[r²SCAN+rVV10] low-cristobalite SiO2(101) (single-silanol coverage: 4.9 nm⁻²), band of the wag of NH2 bonded to Hf (one mode per cell) at the reacting site after the step O-HfBr3* + NH3 → O-HfBr2(NH2)* + HBr (earlier: HfBr4 binds at O-H and loses Br as HBr), 1.6 nm² cell (remark: such values missed their lab check in r2SCAN+rVV10; the product may have lower forms; less sure, as it couples to atoms that were held): wave number (harmonic) = 520 cm-1, harmonic wavenumber ν̃ of the deuterated analogue (D instead of H) = 405 cm-1